Computed values

1. CF$_3$C(O)$_2$CHC(O)O(a) → CF$_3$C(O)$_2$CHCO(a) + O(a) on the Cu(111) facet: rev-vdW-DF2 (remark: this method missed its lab check) activation barrier from the adsorbed reactant 0.77 eV
2. TiN (100), bare, MoO2Cl2 adsorbed on a full inhibitor layer of hexanethiol (bound by HexSH → C6H13S* + ½ H2; 5.6 per nm²), less one molecule per cell,, 1.78 nm² cell, gas at 10 Pa: transition-state theory on rev-vdW-DF2//r2SCAN+rVV10 (remark: not checked against measurements; with estimated vibrations) log10 of the equilibrium fractional coverage by the intact molecule, ignoring reactions (400 °C) 0.0
3. tetragonal (P42/nmc) Hf$_{0.5}$Zr$_{0.5}$O$_2$ co-doped with 12.5 at.% La and 12.5 at.% Nb (cation basis), stress-free, one quasi-random Hf12Zr12La4Nb4O64 cell: HSE06 (remark: not checked against measurements; the tetragonal cell is distorted, and is tetragonal only on average) shortest edge of the pseudocubic cell 5.146 Å, middle edge of the pseudocubic cell 5.159 Å, longest edge of the pseudocubic cell 5.293 Å
4. NH$_2$/H-terminated Si(100)-(2×1) (one of each per dimer, all NH$_2$ on the same side of the dimer row), surface N atom (bonded to 2 H and Si, and to B of the adsorbate; donating an H bond to N; 0.1 Å above the adsorbate-free surface's top heavy atom) beside intact adsorbed BCl3, coverage 0.85 per nm²: PBEsol ΔSCF on r2SCAN+rVV10 geometries (remark: its lab check passed, but had no case like this) core-level N 1s binding energy (from the vacuum level of the adsorbate-free surface, calibrated to one measured line) 404.35 eV